crystal, symmetry, case, functional, remark, result
the gas-phase ion-pair formation e⁻ + Al(EtCp) → Al⁺ + EtCp⁻ + e⁻, -, -, CCSD(T)//ωB97X-D3(BJ), not checked against measurements, thermochemical threshold energy at 0 K 8.19 eV
BPSG with an atomic ratio B:P:Si = 3:2:14 (modeled as Si₂₈B₆P₄O₇₅), -, "one triplet O2 molecule, static, min.-energy site, 1 cell, d(center–nearest atom) = 3.01 Å in pristine glass, min. contact d(O···O) = 3.05 Å", r²SCAN+rVV10, the glass is a bond-switching model; the search can miss sites where the gas takes an electron or reacts, Bader charge of the molecule -0.02 e; share of the free molecule's spin that stays on it 0.99; bond length in the molecule 1.226 Å; largest displacement of an atom of the glass 0.07 Å; strain energy of the glass 0.00 eV
I⁺ + Li + 2e⁻ channel in the electron ionization of gas-phase LiI, -, -, ωB97M-V//ωB97X-D3(BJ), not checked against measurements, thermochemical threshold energy at 0 K 13.81 eV
thin melt-quenched SiC film on fcc Ir(100), -, "film areal density 44×10¹⁴ cm⁻², averaged over 2 structural models, A = 118 Å²", PBEsol + Boltzmann transport, the same calculation in r2SCAN missed its lab check; a learned potential made the layer, "diffuseness 1 - p of electron scattering (share of drift momentum lost, 0 if specular) 0.706; added resistivity times thickness per surface of a thick film 5.18 μΩ cm nm"
"Si-N bond breaking by H2O (H₃PO₄-assisted, aqueous, Si3N4 cluster model Si(NH₂)₂(OH)-NHSiH₃)", -, "3 additional explicit water molecules, 1 M etchant, associative mechanism", r²SCAN-D4/SMD//B3LYP-D4, "this method missed its lab check; probably overstates the barrier, as another protonated group would leave first; ωB97M-V's Si-N barriers are far below those from measured etch rates", "Gibbs energy barrier at 25 °C (largest rise from the reactants or any minimum reached first) 42.7 kJ/mol; log10 of the Eyring rate per bond in s⁻¹ (25 °C, 1 mol/L of etchant) 5.3"
hexagonal close-packed titanium, -, "N diffusing interstitially, path: the lowest for long-range travel", DFT (r2SCAN), the same calculation in PBEsol missed its lab check, migration volume (positive if pressure raises the barrier) 1.2 Å³; slope of the migration barrier with tensile biaxial strain in the (001) plane -76 meV/%; slope of the migration barrier with tensile strain under uniaxial stress along [100] (minimum over orientations) -104 meV/%; slope of the migration barrier with tensile strain under uniaxial stress along [100] (maximum over orientations) 16 meV/%
a-GaZnO (Ga:Zn = 1:1), -, "Zn atom (neighbours O at 1.93, 1.98, 1.99 and 2.04 Å; nearest metal Zn at 3.17 Å; 2.86 Å from the defect) at interstitial H (charge 0; as H on metal; nearest metals Zn at 1.7 Å, Zn at 2.4 Å, Ga at 2.6 Å, Zn at 2.9 Å and Ga at 3.0 Å)", LAK on r²SCAN geometries, a learned potential made the glass; the isotropic part lacks core polarization; this form is never the stable one in HSE06, isotropic ⁶⁷Zn hyperfine coupling -4.8 MHz; principal ⁶⁷Zn hyperfine value (smallest in size) -4.6 MHz; principal ⁶⁷Zn hyperfine value (middle in size) -4.9 MHz; principal ⁶⁷Zn hyperfine value (largest in size) -5.0 MHz
"dried amorphous SiO2, with strained, exposed Si and 1.4 free OH per nm²", -, "Si atom (in C4H12NSi; bonded to 2 H and N, and to O of the surface) of reacted SiH2(NEt2)2 (split into C4H12NSi (on O) and C4H10N (on Si)), coverage 0.69 per nm²", PBEsol ΔSCF on r²SCAN+rVV10 geometries, "its lab check passed, but had no case like this; one small patch, and a learned potential made the glass; the surface is metastable, as it has a lower form; other products may be lower", "core-level Si 2p3/2 binding energy (from the vacuum level of the adsorbate-free surface, calibrated to one measured line) 107.11 eV; core-level Si 2p3/2 binding-energy shift (relative to the substrate's own line) -1.46 eV"
bare W(110), -, "MoOCl4 adsorbed on a full inhibitor layer of 3-hexyne (bound by hexyne → C6H9* + ½ H2; 3.4 per nm²), less one molecule per cell,, 1.48 nm² cell", transition-state theory on rev-vdW-DF2//r²SCAN+rVV10, not checked against measurements; with estimated vibrations, Arrhenius activation energy of molecular desorption (400 °C) 2.67 eV; log10 of the rate constant of molecular desorption in s⁻¹ (250 °C) -7.8; log10 of the rate constant of molecular desorption in s⁻¹ (400 °C) -2.0; log10 of the rate constant of molecular desorption in s⁻¹ (550 °C) 1.6
"TaCl₅/hydroxylated m-HfO₂(1̄11), OH density 2.3 nm⁻² terminal and 2.3 nm⁻² bridging", -, molecularly adsorbed at 0.76 per nm², r²SCAN+rVV10, a bond of the surface opens, deformation energy of the surface 2.32 eV; deformation energy of the adsorbate 1.68 eV; interaction energy of the deformed adsorbate and surface -6.99 eV; nonlocal dispersion term of the adsorption energy -0.66 eV; zero-point energy change on adsorption 0.02 eV; highest harmonic wavenumber of the adsorbate 393 cm-1
amorphous InGaZnO4 of low density (5.53 g/cm³), -, O atom (of those within 4 Å) whose 1s level changes most at interstitial H (charge -1), LAK ΔSCF on r²SCAN geometries, "not checked against measurements; a learned potential made the glass; without the cell's charged background, about 0.2 eV higher per unit of positive charge; some sites include a lasting rearrangement of the glass; most sites probably have a lower form", "core-level O 1s binding-energy shift (relative to its element's mean in the defect-free film, mean over 31 sites) -0.42 eV; core-level O 1s binding-energy shift (relative to its element's mean in the defect-free film, lowest of 31 sites) -1.12 eV; core-level O 1s binding-energy shift (relative to its element's mean in the defect-free film, highest of 31 sites) 0.17 eV; core-level O 1s binding-energy shift (relative to its element's mean in the defect-free film, mean over the 3 sites where it's bonded to 1 Ga and 2 Zn) -0.40 eV; core-level O 1s binding-energy shift (relative to its element's mean in the defect-free film, mean over the 4 sites where it's bonded to 2 In and 1 Ga) -0.47 eV; core-level O 1s binding-energy shift (relative to its element's mean in the defect-free film, mean over the 4 sites where it's bonded to 2 In, 1 Ga and 1 Zn) -0.05 eV"
dimer-reconstructed Si(100)-(2×1) surface with each dimer atom capped by one H, -, "etch step (*Ge)2(*SiH)SiF + HF(g) → (*Ge)2SiF2 + *SiH2 (HF breaking the Si-Si dimer bond; Ge in place of two of the site's Si neighbours), in-plane supercell area: 1.18 nm2", rev-vdW-DF2//r²SCAN+rVV10, not checked against measurements, adsorption energy before reaction (negative if bound) -0.33 eV; reaction energy (from the separated reactants to the product) -1.43 eV
clean TiO₂ anatase (101), -, "ordered monolayer of the amine C4H11N (R-NH2 → RNH2*, R = butyl), molecular coverage 3.45 nm⁻², 2 per periodic cell", rev-vdW-DF2, this kind of calculation missed its lab check; such changes were mostly too negative, "change in work function on coating (the step in the vacuum level, with no band bending) -2.17 eV"
the gas-phase ion-pair formation e⁻ + SiF2(OiPr) → SiF(OiPr)⁺ + F⁻ + e⁻, -, -, r²SCAN-D4//ωB97X-D3(BJ), not checked against measurements, thermochemical threshold energy at 0 K 10.36 eV
4H-silicon carbide, -, "F atom occupying a C lattice site paired with a N atom occupying a C lattice site, 4H polytype, charge +1, spin 1/2, on the hexagonal site of C and the quasi-cubic site of C, about C1 symmetry, nucleus: Si with 3 C at 1.87 to 1.99 Å, 3.11 Å from the atom with the most spin", hybrid DFT (HSE06), "this charge is never the stable one; rough, as it's sensitive to the k-mesh; the isotropic part lacks core polarization", principal ²⁹Si hyperfine value (smallest in size) 34.3 MHz; principal ²⁹Si hyperfine value (middle in size) 44.3 MHz; principal ²⁹Si hyperfine value (largest in size) 53.2 MHz
rhodium (Rh), "Fm3̄m, No. 225", "Ar–vacancy complex, Ar coordinated by 12 Rh", DFT (r2SCAN), -, shortest Ar-Rh distance 2.77 Å; distance of Ar from the nearest ideal Rh site (a vacated one) 0.00 Å
the aqueous cleavage of the Si-O bond of Si(OH)3-OTi(OH)3 (a cluster model of a silicate of Ti) by OH⁻, -, "3 further explicit waters, etchant at 1 mol/L, associative path", LC-ωPBE-D3(BJ)/SMD//B3LYP-D4, "this method missed its lab check; the metal has fewer neighbors than in many solids, so may react far more easily than its film; the metal may hold too few waters; forms with a further bridge, which can be much lower, were left out", "Gibbs energy barrier at 25 °C (largest rise from the reactants or any minimum reached first) 77.6 kJ/mol; log10 of the Eyring rate per bond in s⁻¹ (25 °C, 1 mol/L of etchant) -0.8"
CuAl, "C2/m, No. 12", "Ru atom occupying an Al lattice site, the 4i Al position whose shortest interatomic distance is 2.50 Å, to Cu, lattice parameter β = 125°", PBEsol + defect scattering theory, not checked against measurements, residual resistivity in the dilute limit (averaged over directions) 30.0 μΩ cm per at.%
electron-impact dissociative attachment of TaH₂Cl gas forming TaH₂ and Cl⁻, -, -, CCSD(T)//ωB97X-D3(BJ), not checked against measurements; a ground state's spin is unsure, thermochemical threshold energy at 0 K 1.73 eV
Ru(0001) with a single adatom, -, "reaction Ru* + 2 HCl(g) + CO(g) → RuCl2(CO)(g) + H2(g) at the added Ru atom (originally bonded to 3 Ru), in-plane supercell area: 1.57 nm2", RPBE//r²SCAN+rVV10, not checked against measurements; another spin state is close in energy; its electronic state is in doubt, overall reaction energy per atom removed -0.65 eV
yttrium monosilicide (YSi), "Cmcm, No. 63", 0.2 atomic percent excess silicon, RPBE + dilute-defect thermodynamics, the same calculation in r2SCAN missed its lab check on diffusion in compounds; a lower path may exist, "effective activation energy at 300 °C of diffusion by the Si vacancy, formation plus migration (along b) 7.17 eV; effective activation energy at 300 °C of diffusion by the Y vacancy, formation plus migration (along b) 3.14 eV; effective activation energy at 300 °C of diffusion by the Si antisite-vacancy pair, formation plus migration (along b) 1.99 eV; effective activation energy at 300 °C of diffusion by the Y antisite-vacancy pair, formation plus migration (along b) 12.50 eV; effective activation energy at 300 °C of diffusion by the divacancy, formation plus migration (along b) 4.99 eV; effective activation energy at 300 °C of diffusion by the Si interstitial, formation plus migration (along b) 2.90 eV"
wurtzite Al₀.₆₇Sc₀.₃₃N with 8.33% La on the cation sublattice, -, "(0001) film, +1% biaxial strain, one Al₂₈Sc₁₆La₄N₄₈ SQS", DFT (r2SCAN), the same calculation in r2SCAN+rVV10 missed its lab check, electromechanical coupling kt² 19.3 %
an O vacancy in a stack of monoclinic ZrO2(010) between TiN(001) electrodes with 5.5 more O per nm², -, "4.4 Å from the electrode's outer plane at interface 1, in the monoclinic ZrO2, at a site bonded to 4 Zr, 9.2×10¹³ per cm²", DFT (r2SCAN), one site in one model; only metastable here; only its sign was checked against measurements, shift of the electron barrier (positive if the effective work function rises) -0.24 eV
interstitial O in amorphous In-Ga-Zn oxide (In:Ga:Zn = 10:1:1), -, "charge -1, with O bonded to In at 2.23 Å, In at 2.26 Å, In at 2.26 Å", DFT (r2SCAN), a learned potential made the glass, Bader charge of that O -0.89 e
clean TiN(100), -, "reaction MoF6 → MoF6* (between the inhibitors) at a full inhibitor layer of butanethiol (bound by BuSH → C4H9S* + ½ H2; 5.6 per nm²), less one molecule per cell,, 10 Pa gas pressure, 1.78 nm² cell", transition-state theory on r²SCAN+rVV10, "not checked against measurements; from a constrained structure, not a true saddle; the inhibitors move aside, over an unknown barrier; the reference layer relaxed to a lower form; the top may be a constrained point on the way into the layer; with estimated vibrations", log10 of the reverse rate constant in s⁻¹ (400 °C) -5.5; log10 of the reaction probability per collision (400 °C) 0.0
Ir(111) with adsorbed cyclo-CCH₂CH₂CHCCH₂CH₂CH, -, -, r²SCAN+rVV10//rev-vdW-DF2, the same calculation in rev-vdW-DF2 missed its lab check, formation energy (against CH4(g) and H2(g)) 6.88 eV
reaction MoH(Cp)* → Mo(Cp)* + H* on Mo/N-terminated β-Mo2N(001), -, -, RPBE//rev-vdW-DF2, this method puts whole depositions too far uphill, reaction energy (each species adsorbed separately) 0.09 eV
clean NiAl(110), -, "surface Ni atom (bonded to 6 Al and 4 Ni, and to S of the adsorbate; level with the adsorbate-free surface's top heavy atom) beside intact adsorbed EtSH, surface coverage 1.08 nm⁻²", PBEsol ΔSCF on r²SCAN+rVV10 geometries, "its lab check passed, but had no case like this", "core-level Ni 2p3/2 binding energy (from the Fermi level, calibrated to one measured line) 852.81 eV; core-level Ni 2p3/2 binding-energy shift (relative to the substrate's own line) -0.07 eV"
the gas-phase dissociation TaCl5(py) → TaCl5 + pyridine, -, py: pyridine, ωB97M-V//ωB97X-D3(BJ), not checked against measurements, bond dissociation energy at 0 K 1.31 eV
the aqueous cleavage of the Ga-P bond of Ga(OH)2(H2O)-PH2 (a cluster model of GaP) by HCl, -, "3 further explicit waters, etchant at 1 mol/L, its parts already together, a path on which the metal first binds the new group", ωB97M-V/SMD//B3LYP-D4, "this method missed its lab check; the metal has fewer neighbors than in many solids, so may react far more easily than its film; the metal may hold too few waters; ωB97M-V's barriers on metals are below measured ones", gas-phase electronic part of the Gibbs energy barrier at 25 °C 90.4 kJ/mol; continuum solvation part of the Gibbs energy barrier at 25 °C -11.9 kJ/mol; zero-point part of the Gibbs energy barrier at 25 °C -9.7 kJ/mol; thermal enthalpy part of the Gibbs energy barrier at 25 °C -3.5 kJ/mol; entropic (-TΔS) part of the Gibbs energy barrier at 25 °C 8.3 kJ/mol
amorphous 3:1:2 indium-gallium-zinc oxide, -, "O atom (neighbours Zn at 1.96 Å (which has 5 O), In at 2.05 Å (5 O), In at 2.07 Å (5 O)), pristine, quenched model 4", LAK ΔSCF on r²SCAN geometries, not checked against measurements; a learned potential made the glass, core-level O 1s binding-energy shift (relative to its element's mean in the defect-free film) -0.81 eV
gas-phase oxidative addition of H₂O to IrH(CO)₃ to form IrH₂(OH)(CO)₃, -, -, ωB97X-D3(BJ), -, Hirshfeld charge on the Ir in the first reactant -0.10 e; O-H distance (reacting bond in the second reactant) 0.96 Å; O-H Mayer bond order (reacting bond in the second reactant) 1.00; Hirshfeld charge on the O in the second reactant -0.33 e